First-principles data

When Sc3 Y1 Zn2 in #26 is calculated with r²SCAN, the bulk modulus K is 65 GPa. When Al2 Pt3 Zn1 Zr3 in #38 is calculated with r²SCAN, the bulk modulus K is 165 GPa. We ran r2SCAN+rVV10 on Au1 Ca2 Sb1 in #225 and found that its bulk modulus K is 51 GPa. We ran r²SCAN on B2 Ir2 Rh1 Y1 in #65 and found that its bulk modulus K is 249 GPa.